3C-CSi, point defect Cd_C, charge +1, 3 unpaired electrons, no free-carrier scattering, 1e20 defects/cm³
functional: HSE06 (partly with r²SCAN force constants) + T-matrix and Boltzmann transport
remark: the same calculation in r2SCAN missed its lab check on dopants that give free carriers; the defect's scattering is probably a little low; leaves out scattering by the defect's spin or reorientation; may not be converged in the phonon mesh; from a small supercell, whose images affect the defect strongly
κL (300 K, boundary MFP 20 nm): 29.3 W/(m K)
κL (300 K, boundary MFP 100 nm): 63.6 W/(m K)
κL (300 K, boundary MFP 1000 nm): 106 W/(m K)